optB88-vdW predicts that S3Cl2 in P21/c (remark: doubtful) has a mean electron effective mass of 0.92 electron masses.
GGA-PBE predicts that GaYO3 in R-3c has a mean electron effective mass of 0.49 electron masses.
GGA-PBE predicts that Ti2CaBaO6 in Pmm2 has a mean electron effective mass of 0.68 electron masses.
GGA-PBEsol gives ordered AlP0.25As0.75 in Pmm2 a mean electron effective mass of 0.30 electron masses.